DFT results

* trigonal Pd2SnSe3 (P-3m1): DFT-PBEsol formation energy -0.39 eV per atom
* Fr3Ag3Sb2 (R-3m): N12 formation energy -0.21 eV per atom
* rhombohedral Zn2AlGa3Se8 (R-3m): MACE-MPA-0+D3(BJ) (machine-learned potential) formation energy -0.62 eV per atom
* orthorhombic Zn8SeTe7 (Pmm2): optPBE-vdW formation energy -0.49 eV per atom